With r2SCAN+rVV10, we obtain for monoclinic ZnMgKBr<sub>5</sub> [C2/c] a field gradient Vzz (K) of 1.77 ×10²¹ V/m², a field gradient's asymmetry (K) of 0.08, a quadrupole coupling size (K) of 2.58 MHz, a highest NQR line (K) of 1.29 MHz, a field gradient Vzz (Mg) of -1.31 ×10²¹ V/m² and a field gradient's asymmetry (Mg) of 0.49. With r2SCAN+rVV10, we obtain for triclinic C<sub>14</sub>H<sub>10</sub>BrN<sub>3</sub>O<sub>3</sub> [P1] an electrons per atom (filled shells, N 2p) of 2.9, a band centre from the valence band top (filled shells, N 2p) of -5.75 eV, an electrons per atom (filled shells, Br 4p) of 5.0 and a band centre from the valence band top (filled shells, Br 4p) of -2.11 eV. Calculations on trigonal In<sub>2</sub>Zn<sub>2</sub>Pd<sub>4</sub>Ba<sub>3</sub> [P-3m1] with DFT (r2SCAN) yield a shear modulus of 13.8 GPa, a Young's modulus of 37.6 GPa, a Poisson ratio of 0.37, a density of 6.75 g/cm³, a hydrostatic bulk modulus of 45.7 GPa and a universal anisotropy index of 0.54. Calculations on orthorhombic AgPtBa<sub>2</sub> [Amm2] with DFT (r2SCAN) yield a mean Bader charge (Ba) of 1.18 e, a mean Bader charge (Pt) of -1.48 e and a mean Bader charge (Ag) of -0.87 e.